Crystal  Case  Theory  Remark  Total electron ionization cross section at 20 eV [Å²]  Total electron ionization cross section at 30 eV [Å²]  Total electron ionization cross section at 50 eV [Å²]  Total electron ionization cross section at 70 eV [Å²]  Total electron ionization cross section at 100 eV [Å²]  Total electron ionization cross section at 200 eV [Å²]
gaseous AlF3  name: aluminium trifluoride  binary-encounter-Bethe (BEB) theory on G0W0 levels//ωB97X-D3(BJ)  not checked against measurements  0.732  2.50  4.41  5.22  5.60  5.13